La₂GeNbN₅ (space group Cmc2₁) / r²SCAN / average electron effective mass: 0.54 m0
CsKV2Cl8 (space group R-3) / r2SCAN+U+rVV10 / average electron effective mass: 18.00 m0